Within LDA, a (11-20) slab of lutetium boride LuB2 (thickness ≈ 10 Å, Sc substituted for the outermost Lu) is found to have a density of states within about 0.2 eV of the Fermi level of 0.464 states/eV per atom. Within revPBE, a (100) slab of zirconium titanium nitride ZrTiN2 (Pmmn) (4.6 Å thin film) is found to have a density of states within about 0.2 eV of the Fermi level of 0.505 states/eV per atom. Within LDA, the (100) surface of WTi5C6 (C2/m) (6.4 Å film) (remark: doubtful) is found to have a density of states within about 0.2 eV of the Fermi level of 0.343 states/eV per atom. Within PBE, a (110) slab of WGeSi (thickness ≈ 12 Å, C substituted for the outermost Ge) is found to have a density of states within about 0.2 eV of the Fermi level of 0.488 states/eV per atom.